Calculated properties

amorphous SiO2 with 4.1 OH per nm², (cyclopentadienyl)tris(dimethylamido)hafnium adsorbed, 1.45 nm² cell, gas at 10 Pa by transition-state theory on ωB97M-V//r²SCAN+rVV10 (remark: not checked against measurements; one patch of a glass that a learned potential made; the slab has a lower form) → log10 of the equilibrium fractional coverage by the intact molecule, ignoring reactions (250 °C) -4.7
a-Al2O3 with 7.2 F/nm², reaction HfCl4 → HfCl3* + Cl*, lateral cell area: 1.11 nm² by ωB97M-V//r²SCAN+rVV10 (remark: r2SCAN+rVV10 missed its lab check on barriers; an unconfirmed saddle; includes a rearrangement of the surface; one patch of a glass that a learned potential made; the slab has a lower form) → activation barrier (from the adsorbed state) 0.23 eV